Formula  Symmetry  System  Functional  Remark  Highest Γ-point phonon frequency [cm⁻¹]
PNS2Cl6  Immm  -  PET-OMAD-S+D3(BJ) (machine-learned potential)  without LO-TO splitting  1505
AgCo2Ge4  R-3m, #166  -  GGA-PBEsol  without LO-TO splitting  256
Fe2B3  Cmcm  -  GGA-PBEsol  without LO-TO splitting  908
Cs2AgGeBr5Cl  I4mm  -  GGA-PBEsol  without LO-TO splitting  191
SnReS4  P3m1  -  rVV10  without LO-TO splitting  385
ordered In0.4Ga0.6P  Cm, #8  -  PET-OMat-S (machine-learned potential)  without LO-TO splitting  356
LuMg3Te4  Cmmm, #65  -  PET-OMat-S (machine-learned potential)  without LO-TO splitting  234
Ba4Hf3Se10  I4/mmm, #139  -  PET-MAD-S 1.6 (machine-learned potential)  without LO-TO splitting  238
CdZn3S2Te2  R3m  -  Stillinger-Weber (force field)  without LO-TO splitting  435
Al2As2GaP  Imm2, #44  -  GGA-PBEsol  without LO-TO splitting  424
Fe3S4Zn  P-43m, #215  -  WC  not the ground state; doubtful; without LO-TO splitting  368
Re2SSe3  P3m1  -  rev-vdW-DF2  doubtful: it relaxed to a cell whose proportions differ from the given one's by over 8%; without LO-TO splitting  357
AuBSe2  I-42d  -  PET-OMat-S (machine-learned potential)  without LO-TO splitting  536
Fe3Ni6PdPt2  Pmm2, #25  -  EAM (force field)  without LO-TO splitting  284
FeIr5Ta2  Amm2, #38  -  PET-OMat-S (machine-learned potential)  without LO-TO splitting  208
AgBr2H  I4/mcm, #140  -  WC  without LO-TO splitting  1071
Al2C2Cr3Nb  P3m1, #156  -  PET-OMat-S (machine-learned potential)  without LO-TO splitting  639
IrTaTi2  Ama2, #40  -  PET-MAD-S 1.6 (machine-learned potential)  without LO-TO splitting  315
La3Cu  Cmcm  -  PET-OMat-S (machine-learned potential)  without LO-TO splitting  130
Cu3Ir2Ni  Pmmm, #47  -  HSE  without LO-TO splitting  236
MgAuSb  F-43m  -2% biaxial strain in the (001) plane  r²SCAN  without LO-TO splitting  207
CaN2Sn  P4/nmm, #129  -  GGA-PBEsol  without LO-TO splitting  710
Fe7Ni2  P-3m1, #164  -  rVV10  without LO-TO splitting  268
ordered In0.5Al0.5P0.75Sb0.25  Cm, #8  -  MACE-MPA-0+D3(BJ) (machine-learned potential)  without LO-TO splitting  432